Q: What does r2SCAN give for aluminate sodalite Ca4Al6O12Te?
A: The share of the heat-carrying phonons' scattering that is by four-phonon collisions at 300 K by the Boltzmann equation in r2SCAN is 20.0 %.

Task: estimate the r2SCAN result for CaGd4O7 [C2/m] (temperature: 300).
Answer: share of the heat-carrying phonons' scattering that is by four-phonon collisions at 300 K by the Boltzmann equation in r2SCAN 5.4 %, free path beyond which half of the heat is carried at 300 K by the Boltzmann equation in r2SCAN 35.5 nm and rise in the lattice thermal conductivity in r2SCAN at 300 K with one isotope of each element 0.38 %

Q: What does r2SCAN give for Ca5MnO6 [C2/m] (temperature: 300)?
A: The share of the heat-carrying phonons' scattering that is by four-phonon collisions at 300 K by the Boltzmann equation in r2SCAN is 19.8 % and the free path beyond which half of the heat is carried at 300 K by the Boltzmann equation in r2SCAN is 31.7 nm.

Q: What does r2SCAN+D4 give for Bi8Te3 [R-3m]?
A: The share of the heat-carrying phonons' scattering that is by four-phonon collisions at 300 K by the Boltzmann equation in r2SCAN is 23.5 % and the free path beyond which half of the heat is carried at 300 K by the Boltzmann equation in r2SCAN is 16.2 nm.

Q: What does r2SCAN give for Y7In3N2 [I4/mmm] (temperature: 300)?
A: The share of the heat-carrying phonons' scattering that is by four-phonon collisions at 300 K by the Boltzmann equation in r2SCAN is 12.3 % and the free path beyond which half of the heat is carried at 300 K by the Boltzmann equation in r2SCAN is 26.0 nm.